Computed values

Nb1 O6 Sr2 V1 (P4/mmm, No. 123) | PBEsol | electronic density of states near the Fermi level (within about 0.2 eV) 0.305 states/eV per atom | degree of spin polarisation around E$_{F}$ 44.34 % | largest single-site spin moment (m$_{max}$) 1.144 μ_B
CaFe2HfO6 (R32), at 3 GPa | PBE | electronic density of states near the Fermi level (within about 0.2 eV) 0.456 states/eV per atom | degree of spin polarisation around E$_{F}$ -74.43 % | largest single-site spin moment (m$_{max}$) 2.555 μ_B
Fe2Co3PtNi2 (Pmmm) | r²SCAN | electronic density of states near the Fermi level (within about 0.2 eV) 0.616 states/eV per atom | degree of spin polarisation around E$_{F}$ -54.30 % | largest single-site spin moment (m$_{max}$) 3.140 μ_B
4H-elemental silver (P6$_{3}$/mmc, No. 194), [0001], [11-20] shear strain component = +3% | PBE+D3(BJ) (remark: doubtful: the differences between the cells may be largely numerical noise or rounding) | electronic density of states near the Fermi level (within about 0.2 eV) 0.275 states/eV per atom
In3 S1 Te2 (P-3m1, No. 164), +1.5% biaxial strain parallel to (0001) | r²SCAN | electronic density of states near the Fermi level (within about 0.2 eV) 0.430 states/eV per atom | E$_{strained}$ − E$_{unstrained}$ 2.515 meV atom⁻¹ | average in-plane stress (σ$_{xx}$ + σ$_{yy}$)/2 (tensile > 0) 1.000 GPa
Hg1 Li1 (R-3m, No. 166) | r²SCAN | electronic density of states near the Fermi level (within about 0.2 eV) 0.301 states/eV per atom
Al3 N1 P1 Sb1 (Cm, No. 8) | LDA | electronic density of states near the Fermi level (within about 0.2 eV) 0.174 states/eV per atom
PtCoGeSi (Pm), -1.5% biaxial strain in the (100) plane | PBE | electronic density of states near the Fermi level (within about 0.2 eV) 0.281 states/eV per atom
Sn3C2Si (P3m1) | PBEsol | electronic density of states near the Fermi level (within about 0.2 eV) 0.299 states/eV per atom
Nb1 S4 Sb1 (Cm, No. 8) | PBEsol | electronic density of states near the Fermi level (within about 0.2 eV) 0.234 states/eV per atom
hcp aluminium (P6$_{3}$/mmc, No. 194), relaxed from hcp | r²SCAN | electronic density of states near the Fermi level (within about 0.2 eV) 0.390 states/eV per atom | Fermi velocity averaged over the Fermi surface 15.04 10⁵ m/s | VRH shear modulus G 30.11 GPa | Young's modulus E in the Hill approximation 81.21 GPa | second-order elastic constant C$_{11}$ 142.6 GPa | second-order elastic constant C$_{12}$ 66.19 GPa; vs experimental value: Al (Fm-3m): Young's modulus 71 GPa (350 K); Al (fcc, Fm-3m): shear modulus 25 GPa (298 K)
Hg2 Se2 Sn1 Te1 (P3m1, No. 156), under an applied pressure of 1.5 GPa | WC (remark: doubtful) | electronic density of states near the Fermi level (within about 0.2 eV) 0.180 states/eV per atom
PtSi (Pm-3m) | AM05 | electronic density of states near the Fermi level (within about 0.2 eV) 0.325 states/eV per atom | Fermi velocity averaged over the Fermi surface 9.771 10⁵ m/s
Ir2 Ni1 Pt1 Si4 (Pm, No. 6), +4.5% strain applied along the [001] axis | PBE | electronic density of states near the Fermi level (within about 0.2 eV) 0.287 states/eV per atom | E$_{strained}$ − E$_{unstrained}$ 16.28 meV atom⁻¹ | applied uniaxial stress (σ > 0 for tension) 7.985 GPa
NiAs-type MoN (P63/mmc), +1.5% uniaxial strain along [0001] | PBE | electronic density of states near the Fermi level (within about 0.2 eV) 0.506 states/eV per atom | Fermi velocity averaged over the Fermi surface 6.717 10⁵ m/s | applied uniaxial stress (σ > 0 for tension) 9.700 GPa
Au2 Co1 Ni1 Sn4 (C2/m, No. 12), -3% biaxial strain parallel to (001) | r²SCAN | electronic density of states near the Fermi level (within about 0.2 eV) 0.436 states/eV per atom | E$_{strained}$ − E$_{unstrained}$ 17.20 meV atom⁻¹ | average in-plane stress (σ$_{xx}$ + σ$_{yy}$)/2 (tensile > 0) -4.756 GPa
Co5 Pd1 (P-6m2, No. 187) | PBE | electronic density of states near the Fermi level (within about 0.2 eV) 0.944 states/eV per atom | degree of spin polarisation around E$_{F}$ -66.07 % | largest single-site spin moment (m$_{max}$) 1.768 μ_B
Ag2 Sn2 Sr1 Zr1 (R3m, No. 160) | PBEsol | electronic density of states near the Fermi level (within about 0.2 eV) 0.198 states/eV per atom
titanium monoaluminide (P4/nmm, No. 129), -0.5% strain applied along the [100] axis | PBEsol | electronic density of states near the Fermi level (within about 0.2 eV) 0.919 states/eV per atom | Fermi velocity averaged over the Fermi surface 2.671 10⁵ m/s | E$_{strained}$ − E$_{unstrained}$ 0.269 meV atom⁻¹ | applied uniaxial stress (σ > 0 for tension) -0.867 GPa
NiSi (Pmmn) | MS2 | electronic density of states near the Fermi level (within about 0.2 eV) 0.261 states/eV per atom | Fermi velocity averaged over the Fermi surface 5.966 10⁵ m/s
Ba2 O6 Ru1 Ta1 (P4/mmm, No. 123), -2% strain applied along the [100] axis | PBEsol | electronic density of states near the Fermi level (within about 0.2 eV) 0.383 states/eV per atom | degree of spin polarisation around E$_{F}$ -8.01 % | largest single-site spin moment (m$_{max}$) 0.255 μ_B
Pt1 Se4 Sn1 (P-3m1, No. 164) | rVV10 | electronic density of states near the Fermi level (within about 0.2 eV) 0.187 states/eV per atom
Pt1 Se1 Te1 (P3m1, No. 156), +2.4% strain applied along the [11-20] axis | PBEsol | electronic density of states near the Fermi level (within about 0.2 eV) 0.330 states/eV per atom | E$_{strained}$ − E$_{unstrained}$ 4.722 meV atom⁻¹ | applied uniaxial stress (σ > 0 for tension) 2.985 GPa
Re1 S2 Se2 Sn1 (P3m1, No. 156) | rev-vdW-DF2 | electronic density of states near the Fermi level (within about 0.2 eV) 0.445 states/eV per atom | degree of spin polarisation around E$_{F}$ 52.11 % | largest single-site spin moment (m$_{max}$) 0.829 μ_B